According to r2SCAN, tetragonal Cr2NiPd9 (P4/mmm, No. 123) (remark: metallic, and in good metals electrons carry most of the heat) has a bulk/shear modulus ratio of 2.86, a longitudinal sound velocity of 4.87 km/s, a vt of 2.38 km/s, an average speed of sound of 2.67 km/s, a Debye temp. of 326 K and an amorphous limit of the lattice thermal conductivity of 0.90 W/(m·K).